Calculated properties

* GaN (gallium nitride), point defect Sr_Ga: DD-RSH-CAM closest strontium–nitrogen distance, charge state +1 2.27 angstrom, Sr off-site displacement, q = +1 0.18 angstrom, closest strontium–nitrogen distance, charge state 0 2.27 angstrom, Sr off-site displacement, q = 0 0.20 angstrom, closest strontium–nitrogen distance, charge state -1 2.28 angstrom, Sr off-site displacement, q = -1 0.04 angstrom
* α-silicon nitride, point defect Sr_Si, Wyckoff 6c, CN = 4 (N), d_avg = 1.74 Å: DD-RSH-CAM (remark: this charge state isn't settled) closest strontium–nitrogen distance, charge state 0 2.38 angstrom, Sr off-site displacement, q = 0 2.17 angstrom, closest strontium–nitrogen distance, charge state -1 2.40 angstrom, Sr off-site displacement, q = -1 2.19 angstrom, closest strontium–nitrogen distance, charge state -2 2.37 angstrom, Sr off-site displacement, q = -2 2.21 angstrom